PBEsol predicts that InGaAlP3 [P63mc] has a transverse sound velocity vt of the polycrystalline aggregate of 3.261 km/s and a Debye temperature (elastic) of 386.3 K.
GFN1-xTB (tight binding) predicts that R8 Si [R-3] has a transverse sound velocity vt of the polycrystalline aggregate of 4.360 km/s and a Debye temperature (elastic) of 531.5 K. In experiments on Si (Fd-3m), the transverse speed of sound is 5.84 km/s (approximate). In experiments on Si (phase not stated), the Debye temperature is 645 K (low temperature limit).
PBE predicts that orthorhombic VWSi2 [Pmmm] has a transverse sound velocity vt of the polycrystalline aggregate of 3.152 km/s and a Debye temperature (elastic) of 438.1 K.
PBE gives orthorhombic W2PtNi [Pmmm] a transverse sound velocity vt of the polycrystalline aggregate of 2.326 km/s and a Debye temperature (elastic) of 318.3 K.
PET-OMat-S (machine-learned potential) predicts that orthorhombic ZrTi2N3 [Cmmm] has a transverse sound velocity vt of the polycrystalline aggregate of 4.804 km/s and a Debye temperature (elastic) of 724.1 K.
PBEsol gives TaNbSi2 [Immm] a transverse sound velocity vt of the polycrystalline aggregate of 3.118 km/s and a Debye temperature (elastic) of 416.7 K.
SevenNet-0 (machine-learned potential) gives Ag2ZnSnTe4 [Ama2] a transverse sound velocity vt of the polycrystalline aggregate of 1.066 km/s and a Debye temperature (elastic) of 111.5 K.
LAK predicts that orthorhombic HfGeSi2O8 [Immm] has a transverse sound velocity vt of the polycrystalline aggregate of 4.759 km/s and a Debye temperature (elastic) of 744.9 K.